DFT results

rMS-RPBEl gives La3B2C2N2 in C2/m, no. 12 (biaxially strained by -1% in the (100) plane) a theoretical band gap of 0.00 eV.
DFT (r2SCAN) predicts that CuCN (copper(I) cyanide) in P6mm, no. 183 (biaxially strained by +2.4% in the (11-20) plane, cell otherwise fixed) (remark: doubtful) has an electron effective mass m* of 0.38 m₀.